| compound | case | theory | remark | result |
|---|---|---|---|---|
| amorphous HfO2 with 6.7 OH per nm² | reaction Mo(cht)(CO)3 → Mo(cht)(CO)2* + CO (Mo(cht)(CO)3 = tricarbonyl(cycloheptatriene)molybdenum), 1.19 nm² cell, gas at 10 Pa | transition-state theory on HSE06-D3(BJ)//r2SCAN+rVV10 | r2SCAN+rVV10 missed its lab check on sticking probabilities; one patch of a glass that a learned potential made; the saddle may be that of another motion | Arrhenius activation energy of the reaction from the adsorbed state (250 °C) 1.58 eV; log10 of the rate constant of the reaction from the adsorbed state in s⁻¹ (250 °C) -3.2; log10 of the reverse rate constant in s⁻¹ (250 °C) 6.2; log10 of the reaction probability per collision (250 °C) -9.2 |
| pristine Ru(0001) | tricarbonyl(trimethylenemethane)ruthenium adsorbed on a full inhibitor layer of (dimethylamino)dimethyl(octyl)silane (bound by SiMe2(nOct)(NMe2) → SiC12H28N* + ½ H2; 1.9 per nm²), less one molecule per cell,, 1.57 nm² cell | transition-state theory on r2SCAN+rVV10 | not checked against measurements; it binds more strongly between the inhibitors; the reference layer relaxed to a lower form; with estimated vibrations | log10 of the rate constant of molecular desorption in s⁻¹ (150 °C) 12.9 |
| bare TiN(100) | reaction [C6H6N]* + Si2Cl6 → Cl* + [C6H6N]Si(SiCl3)Cl2 at a full inhibitor layer of aniline (bound by aniline → C6H6N* + ½ H2; 4.5 per nm²), 1.78 nm² cell | optB88-vdW//r2SCAN+rVV10 | not checked against measurements; a higher saddle may lie on the way | transition-state energy (relative to the separated reactants) 2.09 eV |
| (101)-oriented α-cristobalite SiO2 capped with 4.9 Cl atoms per nm² of surface | reaction Mo(PhEt)2 → Mo(PhEt)* + PhEt (Mo(PhEt)2 = bis(ethylbenzene)molybdenum), 1.63 nm² cell | rev-vdW-DF2//r2SCAN+rVV10 | r2SCAN+rVV10 missed its lab check on barriers; a higher saddle may lie on the way; a lower path may exist | activation barrier (from the adsorbed state) 2.57 eV; transition-state energy (relative to the separated reactants) 1.99 eV |